Simulation summary

crystal & case & functional & remark & result \\
\hline
EtSH adsorbed on α-cristobalite SiO2(101) with 4.9 Si-CH3 per nm² & molecular adsorption, coverage 0.61 nm⁻² & RPBE-D3//r2SCAN+rVV10 & not checked against measurements & adsorption energy (negative if bound) -0.38 eV \\
BMe3 adsorbed on hydroxylated monoclinic HfO2(-111), with 2.3 terminal OH and 2.3 bridging OH per nm² & molecular adsorption, coverage 0.76 nm⁻² & HSE06-D3//r2SCAN+rVV10 & not checked against measurements & adsorption energy (negative if bound) -1.04 eV \\
atomic H adsorbed on Si(100)-(2×1), with one H on each dimer atom & coverage of 0.85 nm⁻² & rev-vdW-DF2//r2SCAN+rVV10 & not checked against measurements; a bond of the surface opens & adsorption energy (negative if bound) -1.36 eV; adsorption energy (against half a free H2 molecule) 1.07 eV \\
NF$_3$ adsorbed on the hydroxylated α-Al$_2$O$_3$ (0001) surface (15.3 bridging OH nm⁻²) & molecular adsorption, coverage 0.73 nm⁻² & rev-vdW-DF2//r2SCAN+rVV10 & not checked against measurements & adsorption energy (negative if bound) -0.19 eV \\
MoOBr2 adsorbed on Mo(110) precovered with 8.9 C per nm² & 1.12 nm² cell & RPBE//rev-vdW-DF2 & the same calculation in rev-vdW-DF2 missed its lab check on clean surfaces; the surface itself rearranges; the layer rearranges into a higher form than its reference, and a lower one may exist; an adsorbed state may be short-lived; the layer has a lower arrangement that the search missed; may include a further rebuilding of the surface & adsorption energy (negative if bound) -4.35 eV \\